Calculated properties

GGA-PBEsol run on monoclinic In2GaAl2As5 (100) in C2, film 18.5 angstroms in thickness finished: γ_surf = 0.9 J m-2
TM run on orthorhombic HfPt3Pd4 (010) in Immm, film 8.0 angstroms in thickness (remark: doubtful: it includes the strain energy of another functional's geometry) finished: γ_surf = 2.4 J m-2
r2SCAN+rVV10 run on PdNiAu2Sn6 in P21/c, (010) surface, 12.8 Å film finished: γ_surf = 0.9 J m-2
GGA-PBEsol run on rhombohedral V3Cr3Ge2 (10-10) in R32, film 3.8 angstroms in thickness finished: γ_surf = 2.7 J m-2